* the intermediate in the aqueous cleavage of the Sc-N bond of Sc(OH)2(H2O)-NHSc(OH)2(H2O) (a cluster model of ScN) by HF with H3O⁺, 3 further explicit waters, etchant at 1 mol/L, its parts already together, a path on which the metal first binds the new group; at this point: with the bond whole and a new group other than water on the metal: ωB97M-V/SMD//B3LYP-D4 Wiberg index of the scissile Sc–N bond to the leaving group 0.51, IAO atomic charge at the Sc centre 1.45 e, leaving-nitrogen IAO charge -0.99 e, Wiberg index of the Sc–F bond just formed 0.69